Calculated properties

Crystal & Space group & System & Method & Remark & Result \\
\hline
H-terminated Si(100)-(2×1) (one H per dimer atom) & - & etch step (*Si)2(*SiH)CH + H(g) → (*Si)2CH2 + *SiH• (H• breaking the C-Si dimer bond, from the C side; C in place of the reacting Si atom), simulation cell of 1.18 nm² & rev-vdW-DF2//r²SCAN+rVV10 & not checked against measurements & E(product) − E(separated reactants) -2.05 eV \\
Ti (titanium) & P6_3/mmc & silicon diffusion via vacancies, occupying the Ti lattice site, associated with a missing Ti atom & PBEsol on r²SCAN geometries & the same calculation in r2SCAN missed its lab check on differences between solutes & diffusion activation energy at the equilibrium vacancy concentration 3.29 eV; activation energy for diffusion with a frozen-in vacancy concentration 1.07 eV \\
a free-standing (001) film of 6 cation layers cut from polar orthorhombic (Pca21) HfO2 & - & polar axis c, with 2 HCl taken up on each face per 26 Å² cell, faces named by its polarization as cut & r²SCAN+rVV10 & not checked against measurements; the film left that phase as it relaxed, and what it became depends on the search & effective CN in cation plane 1, counted from the surface toward which the polarization points 6.7; effective CN in cation plane 2, counted from the surface toward which the polarization points 6.8; effective CN in cation plane 3, counted from the surface toward which the polarization points 6.8; effective CN in cation plane 4, counted from the surface toward which the polarization points 6.8; effective CN in cation plane 5, counted from the surface toward which the polarization points 6.8; effective CN in cation plane 6, counted from the surface toward which the polarization points 6.7 \\
bare Ru(0001) surface & - & tricarbonyl(trimethylenemethane)ruthenium adsorbed on a full inhibitor layer of pentanenitrile (bound by BuCN → C5H8N* + ½ H2; 2.5 per nm²), A = 1.57 nm² per cell & transition-state theory on r²SCAN+rVV10 & not checked against measurements; with estimated vibrations & Arrhenius activation energy of molecular desorption at 250 °C 0.61 eV; log₁₀ of the Arrhenius prefactor for desorption of the intact molecule, in s⁻¹, at 250 °C 17.6; log10[k_des,mol (s⁻¹)] at 150 °C 10.2; log10[k_des,mol (s⁻¹)] at 250 °C 11.6; log10[k_des,mol (s⁻¹)] at 350 °C 12.6 \\
reaction SnOBr2(g) + e⁻ → SnOBr⁺(g, rearranged) + Br⁻(g) + e⁻ & - & - & PBE0-D3(BJ)//ωB97X-D3(BJ) & not checked against measurements & 0 K thermochemical threshold energy 7.40 eV \\
gaseous MoCpCl⁺ & - & quartet, cation of: chloro(cyclopentadienyl)molybdenum & r²SCAN-D4//ωB97X-D3(BJ) & the doublet is spin-contaminated, so the true gap may differ much & E_elec(S = 1/2) − E_elec(S = 3/2) 0.52 eV \\
bare Cu(111) surface & - & reaction 2 CH3SO3* → C2H6SO3* + SO3* at a full inhibitor layer of methanesulfonic acid (bound by MeSO3H → CH3SO3* + ½ H2; 5.4 per nm²), A = 1.48 nm² per cell & transition-state theory on r²SCAN+rVV10 & this method missed its lab check on layers' densities and losses; faster ways of decomposing weren't searched; other bonds change too; the product can fall back, so it assumes a further step that takes 1 s; the products may lie far above their lowest places; with estimated vibrations & log10 of net reaction events per site per second at 150 °C, disregarding competing reactions -14.9; log10 of net reaction events per site per second at 250 °C, disregarding competing reactions -12.0; log10 of net reaction events per site per second at 350 °C, disregarding competing reactions -10.1; log10 of net reaction events per site per second at 450 °C, disregarding competing reactions -8.7 \\
wurtzite aluminium nitride & - & boron replacing aluminum complexed with carbon replacing nitrogen, minimum-energy configuration at every charge state & DFT-HSE06 & not checked against measurements & (0/2+) level relative to the valence band maximum 1.12 eV; pressure coefficient of ε(+2/0) − EV -18 meV/GPa; ∂(E_CBM − ε(+2/0))/∂P 62 meV/GPa \\
gaseous AlCl(SMe) & - & name: chloro(methanethiolato)aluminium & PBE0-D3(BJ)//ωB97X-D3(BJ) & not checked against measurements & IE_v 8.21 eV; adiabatic ionization energy 7.32 eV; vertical EA 1.44 eV; electron affinity (adiabatic) 1.98 eV; vertical photodetachment energy of the anion 2.37 eV \\
gaseous Co(acac)2⁺ & - & cation of: bis(acetylacetonato)cobalt & ωB97M-V//ωB97X-D3(BJ) & - & ground-state 2S + 1 value 5 \\
trimethyl(pyrrolidino)silane adsorbed on β-Si3N4(0001) with 6.0 NH2 and 6.0 NH per nm² & - & molecularly adsorbed at 0.67 per nm² & rev-vdW-DF2//r²SCAN+rVV10 & not checked against measurements & adsorption energy E_ads (negative = exothermic) -0.59 eV \\
am-InGaZnO4 & - & In atom (bonded to 5 O at 2.02 to 2.29 Å), non-defective cell, melt-quench realization 2 & r²SCAN with semicore states & such values missed their lab check, which had only other elements; a learned potential made the glass & ¹¹⁵In quadrupolar coupling constant C_Q 186 MHz \\
amorphous Ga2O3 & - & O atom (bonded to 4 Ga; 3.29 Å from the defect) at an O vacancy holding one H (charge -1; as H on metal; the missing O was bonded to 3 Ga; nearest metals Ga at 1.8 Å, Ga at 1.9 Å, Ga at 2.4 Å, Ga at 3.3 Å and Ga at 3.6 Å) & HSE06 on r²SCAN geometries & such values missed their lab check; a learned potential made the glass; metals trap two of the electrons, and in HSE06 such forms are almost never as stable as charge +1; the sign means little, as η is near 1 & nuclear quadrupole coupling constant C_Q of ¹⁷O 2.88 MHz \\
bare W(110) surface & - & reaction toluidine → C7H8N* + H* (by N-H scission; toluidine = p-toluidine), 1.13 nm² surface unit cell, gas-phase pressure of 10 Pa & transition-state theory on optB88-vdW//r²SCAN+rVV10 & r2SCAN+rVV10 missed its lab check on sticking probabilities; with estimated vibrations & base-10 logarithm of the unimolecular rate constant from the adsorbed state in s⁻¹ at 250 °C 5.3 \\
gas-phase reaction ZrCl3(OiPr) → ZrHCl3 + Me2CO & - & - & PBE0-D3(BJ) & not checked against measurements; the saddle lies below the separated products; a structure keeps a stray imaginary mode & single-step enthalpy barrier at 298 K 190.5 kJ/mol; single-step entropy of activation, ΔS‡, at 298 K and 1 bar -6 J/(mol K) \\
polar orthorhombic (Pca21) Hf0.5Zr0.5O2 with Be on 3.12% of the cation sites and compensating vacancies on 1.56% of the O sites & - & stress-free, one quasi-random Zr16Hf15BeO63 cell & DFT (LDA) & not checked against measurements & VRH bulk modulus 216 GPa; arithmetic mean of the Voigt and Reuss shear moduli 105 GPa \\